First-principles data

* HfMo2 (Fd-3m, #227): PBEsol+SOC Drude plasma energy 5.1 eV, root-mean-square Fermi velocity 0.59 ×10⁶ m/s, DOS at EF summed over both spin channels 0.50 per eV per atom, λep 0.28, λtr 0.28, phonon energy ħω where cumulative λtr(ω) reaches λtr/2 22 meV
* Sn2SeS3 (Cm), electrons: HSE06+SOC Seebeck coefficient α for a doping density of 1e+18/cm³ at 900 K -685 μV K⁻¹, Seebeck coefficient α for a doping density of 1e+19/cm³ at 900 K -487 μV K⁻¹, Seebeck coefficient α for a doping density of 1e+20/cm³ at 900 K -292 μV K⁻¹, Seebeck coefficient α for a doping density of 1e+21/cm³ at 900 K -118 μV K⁻¹